DFT results

| formula | space group | system | theory | remark | result |
|---|---|---|---|---|---|
| amorphous Si3N4 with 4.3 NH2 and 4.3 NH per nm² | - | reacted RuCpEt(CO)2 (inserted into a surface Si-N bond), coverage 0.86 per nm² | r2SCAN on r2SCAN+rVV10 geometries | one small patch, and a learned potential made the glass; the surface is metastable, as it has a lower form; other products may be lower | vacuum-level shift upon adsorption (vs. the adsorbate-free surface) 0.73 eV |
| gaseous AlH2(AsH3)⁻ | - | singlet, anion of: (arsine)dihydridoaluminium | ωB97X-D3(BJ) | - | distance from the aluminum centre to a ligand hydrogen atom 1.681 Å; internuclear separation R(Al–As) 2.616 Å; As-Al-H bond angle (min.) 84 degrees; largest As–Al–H bond angle 86 degrees; H–Al–H valence angle 98 degrees |
| 4H-SiC | P6$_{3}$mc | N interstitial defect (N$_{\mathrm{i}}$), 4H polytype, charge +2, spin 1/2, about Cs symmetry, nucleus: C with 1 N at 1.27 Å and 2 Si at 1.90 Å, 1.27 Å from the atom with the most spin | r2SCAN on HSE06 geometries | - | spin-up minus spin-down electron count in the atom's Voronoi cell 0.147 electrons |
| solid Ru(C5H4Br)(C5H5) (C5H4Br has SMILES Brc1ccc[cH-]1) | - | molecular crystal, space group P21/m, 2 formula units per primitive cell | rev-vdW-DF2 | this method missed its lab check on differences between like compounds; this functional's sublimation energies depend on the pseudopotentials | electronic sublimation energy (no vibrational corrections) 98.0 kJ/mol; ΔH$_{subl}$ at T = 298 K 92.7 kJ/mol; static sublimation energy without molecular relaxation 98.9 kJ/mol; conformational energy change from the in-crystal to the relaxed gas-phase geometry -0.8 kJ/mol |
| CHCHC adsorbed on the Si-terminated NiSi$_{2}$(111) surface | - | - | rev-vdW-DF2 | - | shortest adsorbate-to-substrate C–Si bond distance 1.86 Å; shortest adsorbate-to-substrate C–Ni bond distance 2.04 Å; longest C-C bond length in the adsorbate 1.47 Å; max. C-H bond length (adsorbate) 1.10 Å |
| initially clean Ge(100)-p(2×2) with buckled dimers after adsorption of 12.5 Br atoms per nm² | - | removal of one surface atom as GeBr2(g), surface area of 1.28 nm² per cell | RPBE//r2SCAN+rVV10 | not checked against measurements; a rebuilt layer, which a real surface needn't reach; an upper bound | energy of removal at the most favourable site found, using surface ligands where any are needed 0.36 eV |
| aqueous-phase [Pt(C$_{2}$H$_{7}$NO)(H$_{2}$O)$_{2}$]2+ | - | square planar, singlet, ligand bound by 1 alcohol OH and 1 amine N, protonated at coordinated alcohol O; ligand, in any protonation state: ethanolamine | B3LYP-D4/C-PCM with 12 explicit outer waters | - | average Pt–N(amino) bond distance 2.033 Å; mean bond length from Pt to the ligand's alcohol OH 2.045 Å; mean Pt–O(water) bond distance 2.060 Å; number of hydrogen bonds accepted from the solute by outer-shell water molecules 7; total number of HBs accepted from the outer solvating waters 1 |
| anatase TiO$_{2}$:Sc,Li (1 Sc replacing Ti, 1 interstitial Li, 8-formula-unit cell) | - | lowest-energy configuration found, relaxed to zero stress, space group P1, parent anatase axes with a ≤ b, single domain at 0 K and constant strain | DFT-PBEsol | the same calculation in r2SCAN+rVV10 missed its lab check; functionals disagree over twofold along one direction; functionals give different space groups; the cell is polar, so this may be a frozen ferroelectric's response | average static dielectric constant 73.2; static k-value in the a direction 75.6; static permittivity ε$_{b}$ 117; static dielectric constant along c 27.3 |